Calculated properties

transition-state theory on optB88-vdW//r²SCAN+rVV10 (no better than guessing on published processes) gives the initial uptake of MoO2Cl2 after the inhibitor bis(dimethylamino)dimethylsilane (100 Pa; a layer with a one-molecule gap in each cell wherever it stays) on adsorbate-free Mo(110) paired with beta-Si3N4(0001) having 6.0 OH and 6.0 NH per square nanometre (precursor pressure at the surface 10 Pa) (remark: r2SCAN+rVV10 missed its lab check on sticking probabilities; first steps on ideal surfaces, not a film's selectivity; the slab has a lower form; this approach missed its lab check on selectivity; uptake on Mo(110) is rough) a log₁₀ of the uptake selectivity ratio, Mo(110) over hydroxylated Si3N4, at 250 °C of 4.0, a log₁₀ of the uptake selectivity ratio, Mo(110) over hydroxylated Si3N4, at 400 °C of 4.0 and a log₁₀ of the uptake selectivity ratio, Mo(110) over hydroxylated Si3N4, at 550 °C of 4.0.
ωB97M-V//ωB97X-D3(BJ) gives the gas-phase dissociative ionization e⁻ + TaMe4 → TaMe3⁺ + CH3 + 2 e⁻ (remark: not checked against measurements; a structure keeps a stray imaginary mode) a thermodynamic energy threshold E_thr at 0 K of 9.28 eV.
BEEF-vdW on rev-vdW-DF2 geometries predicts that an ordered monolayer of the thiol C6H6S (R-SH → RS* + H*, R = phenyl, H* on a surface anion) on uncoated Cu2O(111) substrate (coverage 4.84 molecules nm⁻², 3 per surface cell) (remark: this kind of calculation missed its lab check; such changes were mostly too negative; a non-stoichiometric surface may be more stable; the molecules pull a cation off the surface, and may etch it) has a coating-induced vacuum level shift without band bending of -1.33 eV.
r²SCAN+rVV10 gives the reaction PH3(g) → PH2* + H* (dissociative adsorption) at the two atoms of one dimer (bare Ge and bare Ge) on clean Ge(001)-2x1 with its in-plane lattice constant changed by −1.5% (lateral cell area of 2.48 nm²) (remark: this method missed its lab check on barriers) an E_a from the adsorbed state of 0.89 eV, a transition state energy with respect to the isolated reactants of -0.16 eV and a reverse activation barrier E_a(rev) of 1.40 eV.
ωB97M-V/SMD//B3LYP-D4 gives F⁻-induced rupture of the Si–Si bond in the model silicon cluster SiH2(SiH3)-SiH3 in water with NH4⁺ present (associative route in 1 M pre-associated etchant with 3 extra explicit solvent waters) (remark: this method missed its lab check; no saddle was found, so a constrained structure stands in for it; in ωB97M-V/SMD it lies below a neighboring minimum, so is no barrier from that side) a Gibbs free energy ΔG at 25 °C of the second transition state, in which the Si–Si bond breaks, referenced to infinitely separated reactants of 94.5 kJ/mol.
transition-state theory on HSE06-D3(BJ)//r²SCAN+rVV10 gives the reaction benzaldehyde → C7H6O* (in which the surface's Si-N bond parts) on a-Si3N4 slab terminated by NH2 (4.3 nm⁻²) and NH (4.3 nm⁻²) (1.16 nm² supercell, gas pressure 10 Pa) (remark: r2SCAN+rVV10 missed its lab check on sticking probabilities; its edge-sharing tetrahedra may be unusually reactive; one patch of a glass that a learned potential made; the slab has a lower form) an Arrhenius activation energy of the surface reaction starting from the adsorbed state at 250 °C of 1.21 eV, a log10 of the surface reaction rate constant relative to the adsorbed state, k in s⁻¹, T = 250 °C of -0.6, a lg(k_rev/s⁻¹), T = 250 °C of -3.4 and a log10(forward TOF / s⁻¹) at 250 °C, without the back reaction of -6.0.
ωB97M-V//ωB97X-D3(BJ) gives the gas-phase dissociation MoCp(CO)3⁺ → Mo(CO)3 + Cp⁺ (remark: not checked against measurements) a dissociation energy at 0 K of 5.23 eV.
r²SCAN gives a Zn atom (neighbours O at 1.88, 1.98 and 2.04 Å; nearest metal In at 2.95 Å; 2.06 Å from the defect) at an O vacancy (charge +1; the missing O was bonded to 1 In, 1 Ga and 2 Zn; nearest metals Ga at 2.0 Å, Zn at 2.1 Å, Zn at 2.3 Å, In at 2.6 Å and Ga at 3.3 Å) in In-Ga-Zn oxide (amorphous, 3:1:2 metal atomic ratio) (remark: not checked against measurements; a learned potential made the glass; the isotropic part lacks core polarization; this form is never the stable one in HSE06) an isotropic ⁶⁷Zn hyperfine coupling constant of 176 MHz, a ⁶⁷Zn HFC tensor principal value of least magnitude of 168 MHz, a principal ⁶⁷Zn hyperfine coupling constant of intermediate magnitude of 170 MHz and a ⁶⁷Zn hyperfine tensor eigenvalue of greatest magnitude of 189 MHz.
PBEsol ΔSCF on r²SCAN+rVV10 geometries predicts that a C atom (bonded to O, and to 3 Mo of the surface) of intact adsorbed CO on adsorbate-free Mo(110) (adsorbate coverage of 0.89 per nm²) has a C 1s core-level binding energy (CLBE, Fermi-level reference, aligned to one measured peak) of 284.81 eV.
optB88-vdW//rev-vdW-DF2 gives the reaction Rh(EtCp)(cod)* → Rh(cyclo[C(CHCH3)CHCHCHCH])(cod)* + H* on Rh(111) precovered with 1.3 (EtCp) per nm² (1.57 nm² cell, cod: 1,5-cyclooctadiene) (remark: the same calculation in rev-vdW-DF2 missed its lab check on clean surfaces' barriers) an intrinsic activation energy of the surface step, from the adsorbed reactant of 0.60 eV and a ΔE_TS relative to the clean surface (gas-phase reference for both) of 0.26 eV.
HISS predicts that Os on Hf's site in monoclinic HfO2 in P21/c (net spin 3 μB at charge +1 and 2 μB at charge 0) (remark: this method missed its lab check) has a charge-state transition level (1+/0) referenced to the VBM of 3.05 eV and a charge-state transition level (1+/0) under the CBM of 3.52 eV.
rev-vdW-DF2 gives an individual Ir atom on an uncovered TaC(100) substrate (remark: the same calculation in r2SCAN+rVV10 missed its lab check on metal adatoms) an adsorption energy relative to the free atom (negative = bound) of -6.026 eV.
HISS gives a Si vacancy near the Si4O5N2/Si(001) interface (Si side of interface 2, 5.0 Å in, site bound to 4 Si) (remark: one site in one model; a metastable level in HSE06; a nearby site is lower; a lower state of another sort isn't counted; the same calculation in HSE06 missed its lab check) a Fermi energy relative to the Si VBM at which charge states +1 and 0 are equally stable of 0.11 eV.
HSE06 + Boltzmann transport with a constant mean free path predicts that the Ta-Co compound Ta2Co in I4/mcm (r²SCAN geometry) (remark: not checked against measurements) has a [ρ(B) − ρ(0)]/ρ(0) (orbital, B ⊥ J, mean of three axes, Bλ = 100 T nm) of 2.3 %, a [ρ(B) − ρ(0)]/ρ(0) (orbital, B ⊥ J, mean of three axes, Bλ = 1000 T nm) of 55 %, an orbital Δρ/ρ (B ∥ I, three-axis average, Bℓ = 100 T nm) of 1.2 % and an orbital Δρ/ρ (B ∥ I, three-axis average, Bℓ = 1000 T nm) of 25 %.
LDA gives bilayer H-MoTe2 with 3R-type AbA BcB stacking (strain: +1% biaxial, stacking order: bottom → top, anions: uppercase) (remark: not checked against measurements) a computed band gap of 0.88 eV.
RPBE predicts that rhenium substituting for silicon in titanium disilicide in Fddd (lattice parameters ordered a < b < c) (remark: not checked against measurements) has a relative formation energy of Re (most stable site = 0) under extreme Ti-rich conditions, at which a native defect forms at no energy cost of 0.30 eV, a relative formation energy of Re (most stable site = 0) under extreme Si-rich conditions, at which a native defect forms at no energy cost of 5.35 eV and a ΔE_f relative to the most stable Re site (midpoint chemical potentials) of 2.83 eV.
r²SCAN+rVV10 gives an inhibitor layer of chlorotrimethylsilane (bound by SiMe3Cl + H* → SiC3H9* + HCl) on amorphous SiO2 film surface with an areal OH density of 4.1/nm² (surface cell area 1.45 nm², 0.7 molecules nm⁻²) (remark: one patch of a glass that a learned potential made; the slab has a lower form; this layer may not form) an energy of the highest occupied electronic state of the slab with respect to the vacuum level of -7.61 eV and an E_LUMO of the slab relative to E_vac of -1.81 eV.
r²SCAN gives interstitial oxygen in amorphous indium gallium oxide (In:Ga = 2:1) (peroxide site, bond lengths at q = 0: O–In 2.15 and 2.15 Å on one end, O–Ga 1.93 Å and O–In 2.30 Å on the other) (remark: a learned potential made the glass; not checked against measurements, and a related check on crystals missed; a single hole may be bound too weakly; one site in one model) a correlation energy U including structural relaxation of -0.72 eV.
HSE06 (relaxed in HSE06) predicts that nitrogen incorporated in place of oxygen in a low-density amorphous InGaZnO4 network (mass density 4.75 g/cm³) (O site originally coordinated by Ga (1.82 Å) and two In (2.06, 2.11 Å), E_F at the CBM, referenced to ½N2 and ½O2) (remark: a learned potential made the glass; not checked against measurements, and a related check on crystals missed; one site in one model) has a formation energy at charge +1 of 5.74 eV, a formation energy at charge 0 of 4.80 eV and a formation energy at charge -1 of 4.34 eV.
PBEsol gives Hf0.5Zr0.5O2 in the orthorhombic Pbcn structure (Hf16Zr16O64 SQS supercell, one configuration, matched to the polar phase's (001) plane at -2% biaxial strain, own lowest-energy orientation) (remark: not checked against measurements) an energy relative to the polar orthorhombic Pca2_1 film of 50.9 meV per formula unit.
B2GP-PLYP-D3(BJ)//ωB97X-D3(BJ) gives the gas-phase dissociative electron attachment e⁻ + GeH2(GeH3) → GeH(GeH3) + H⁻ (remark: not checked against measurements) a thermodynamic energy threshold E_thr at 0 K of 1.95 eV.
r²SCAN predicts that a freestanding 1.86-nm-thick (111)-oriented thin film of copper in Fm-3m (9 layers of atoms, upper face decorated with ordered fluorine adatoms (9 nm⁻²), J ∥ [10-1], T = 300 K) (remark: not checked against measurements) has a ballistic conductance per unit width at E − E_F = -0.2 eV of 21.1 G₀/nm, a ballistic conductance per unit width at E − E_F = -0.1 eV of 21.6 G₀/nm, a ballistic conductance per unit width at E − E_F = +0.1 eV of 20.2 G₀/nm and a ballistic conductance per unit width at E − E_F = +0.2 eV of 20.3 G₀/nm.
r²SCAN gives vanadium substituting for titanium in anatase titanium dioxide in I41/amd (most stable geometry for each charge state) (remark: not checked against measurements) a ΔV_rel (q = +1, E_F = E_V) of -1.7 Å³, a relaxation volume (charge state +1, electron reservoir at the CBM) of -2.3 Å³, a biaxial strain coefficient of the formation energy ((001) plane, tensile strain positive) in charge state +1, Fermi energy at the valence-band maximum of 51 meV/% and a first derivative of the defect formation energy with respect to tensile strain, [100] uniaxial stress, q = +1, Fermi level pinned at the top of the valence band of 21 meV/%.
rev-vdW-DF2//r²SCAN+rVV10 gives the reaction Zn* + 2 F* + 2 C2H6(g) → Zn vacancy + Zn(C2H5)2(g) + 2 HF(g) at a top Zn atom (originally bonded to 5 F) on ZnF2(110) slab (A = 1.65 nm² per surface cell) (remark: r2SCAN+rVV10 missed its lab check on which materials etch) an energy change of the overall reaction per etched atom of 4.99 eV.